DFT results

When ScGaTeO6 (P321) is calculated with r2SCAN+rVV10, the electron effective mass is 0.49 mₑ.
When SbO₅SF (P2₁/c) is calculated with r2SCAN+rVV10, the electron effective mass is 0.64 mₑ.
We ran DFT (r2SCAN) on BN (P6₃/mmc) and found that its electron effective mass is 0.59 mₑ.
We ran r2SCAN, without spin-orbit coupling, over all directions on LaBiGa2O6 (Cmc21) and found that its electron effective mass is 0.63 mₑ.
We ran r2SCAN+rVV10 on Fe₂SrOS₂ (Pmmn) and found that its electron effective mass is 5.59 mₑ.
When TlHo2(AsO4)3 (I41/a) is calculated with r2SCAN+rVV10, the electron effective mass is 0.44 mₑ.
We ran r2SCAN, without spin-orbit coupling, over all directions on SnZnN₂ (P3m1) and found that its electron effective mass is 0.13 mₑ.
We ran r2SCAN+rVV10, without spin-orbit coupling, over all directions on zinc-blende CdTe (F-43m) and found that its electron effective mass is 0.10 mₑ. In the lab, it shows an electron mass of 0.11 m_e (zincblende, 300 K).
We ran r2SCAN+rVV10, without spin-orbit coupling, over all directions on CdOHF (P2₁2₁2₁) and found that its electron effective mass is 0.39 mₑ.
When GeSi₂O₆ (Pnma) is calculated with r2SCAN+rVV10, without spin-orbit coupling, over all directions, the electron effective mass is 0.57 mₑ.
We ran r2SCAN, without spin-orbit coupling, over all directions on HfPbSrGeO₆ (F4̄3m) and found that its electron effective mass is 0.39 mₑ.
When CaMg5Ni2O8 (I4/mmm) is calculated with r2SCAN+U+rVV10, without spin-orbit coupling, over all directions, the electron effective mass is 1.58 mₑ.